Computed values

Q: What does SevenNet-l3i5+D3(BJ) (machine-learned potential) give for the (001) surface of GeSiO4 in P21/c (9.4 Å film)?
A: The γ_surf is 1.95 J/m².

Q: What does optPBE-vdW give for the (010) surface of Mg2PtPd3 in Cmmm (12.1 Å film) (remark: doubtful: it includes the strain energy of another functional's geometry)?
A: The γ_surf is 1.40 J/m².

Task: estimate the HISS result for the (010) Ca₆PdAu₅ surface in Cmmm (15.1 Å film) (remark: doubtful: it includes the strain energy of another functional's geometry).
Answer: γ_surf 0.62 J/m²

Q: What does HSE06 hybrid DFT give for the (100) surface of Y2ScGe2 in P4/mbm (7.3 Å film) (remark: doubtful: it includes the strain energy of another functional's geometry)?
A: The γ_surf is 1.59 J/m².